{"compound": "SrCaCd4Sb4 (strontium calcium cadmium antimonide)", "space_group": "C2/m", "method": "PET-OMAD-S (machine-learned potential)", "energy of formation [eV/atom]": -0.48}
{"compound": "intermetallic Pd2PtNi5", "space_group": "P4/mmm", "method": "SevenNet-l3i5 (machine-learned potential)", "energy of formation [eV/atom]": 0.00}
{"compound": "Ti4CN3", "space_group": "Cmmm", "method": "revTPSS", "remark": "doubtful: it includes the strain energy of another functional's geometry", "energy of formation [eV/atom]": -1.65}
{"compound": "PrBiSe2Cl2", "space_group": "P4mm", "method": "PBE+D3(BJ)", "energy of formation [eV/atom]": -1.42}
{"compound": "CaNdV2O5 (calcium neodymium vanadium oxide)", "space_group": "P4/mmm", "method": "PBEsol", "energy of formation [eV/atom]": -2.73}
{"compound": "KHgCO3F", "space_group": "P-6m2", "method": "LDA", "energy of formation [eV/atom]": -1.69}
{"compound": "Li5Ag3CrO6", "space_group": "P63cm", "method": "PBE+U", "energy of formation [eV/atom]": -1.57}
{"compound": "MgSnO2 (magnesium tin oxide)", "space_group": "P4/nmm", "method": "SevenNet-l3i5 (machine-learned potential)", "energy of formation [eV/atom]": -1.77}
{"compound": "intermetallic RuCoAl2", "space_group": "P4/mmm", "method": "PBEsol", "energy of formation [eV/atom]": -0.60}
{"compound": "Pb2ZrNbO6 (lead zirconium niobium oxide)", "space_group": "P4/mmm", "method": "AM05", "remark": "doubtful: it includes the strain energy of another functional's geometry", "energy of formation [eV/atom]": -2.17}
{"compound": "purple plague (AuAl2)", "space_group": "Fm-3m", "experiment": "formation enthalpy -30.2 kcal/mol, or -0.437 eV/atom (298 K)", "method": "RPBE", "energy of formation [eV/atom]": -0.42}
{"compound": "alpha-quartz SiO2", "space_group": "P3221", "experiment": "formation enthalpy -910.7 kJ/mol (alpha quartz, single crystal, 298.15 K)", "method": "r2SCAN+D3(BJ)", "remark": "doubtful: it includes the strain energy of another functional's geometry", "energy of formation [eV/atom]": -3.07}
{"compound": "Ta2PbS6", "space_group": "C2/m", "method": "PBE+D3(BJ)", "energy of formation [eV/atom]": -0.87}
{"compound": "TiTaC", "space_group": "P3m1", "method": "optB88-vdW", "remark": "doubtful: it includes the strain energy of another functional's geometry", "energy of formation [eV/atom]": -0.68}
{"compound": "TaVN2 (tantalum vanadium nitride)", "space_group": "P4/mmm", "method": "PBEsol", "energy of formation [eV/atom]": -1.15}
{"compound": "Mg3P2 (magnesium phosphide)", "space_group": "Ia-3", "experiment": "formation enthalpy -466 kJ/mol (cubic)", "method": "PBEsol", "remark": "doubtful: it includes the strain energy of another functional's geometry", "energy of formation [eV/atom]": -0.63}
{"compound": "Sc2InN3 (scandium indium nitride)", "space_group": "P-3m1", "method": "PBE", "remark": "doubtful: it includes the strain energy of another functional's geometry", "energy of formation [eV/atom]": -1.13}
{"compound": "tetragonal perovskite SrRuO3", "space_group": "I4/mcm", "method": "PBE", "energy of formation [eV/atom]": -1.80}
{"compound": "RbLiTa2O6 (rubidium lithium tantalum oxide)", "space_group": "P4/mmm", "method": "RPBE", "remark": "doubtful: it includes the strain energy of another functional's geometry", "energy of formation [eV/atom]": -2.34}
{"compound": "Al3N2As", "space_group": "P3m1", "method": "PBE", "energy of formation [eV/atom]": -0.67}
{"compound": "Hg2PbSnS4 (mercury lead tin sulfide)", "space_group": "Cmmm", "method": "r2SCAN", "energy of formation [eV/atom]": -0.32}
{"compound": "SrZn2CO", "space_group": "P3m1", "method": "PBEsol", "energy of formation [eV/atom]": -0.48}
{"compound": "BaSnZr2O6 (barium tin zirconium oxide)", "space_group": "I-42m", "method": "PBEsol", "remark": "doubtful: it includes the strain energy of another functional's geometry", "energy of formation [eV/atom]": -2.93}
{"compound": "CdHg4SSe4", "space_group": "Imm2", "method": "PBEsol", "energy of formation [eV/atom]": -0.33}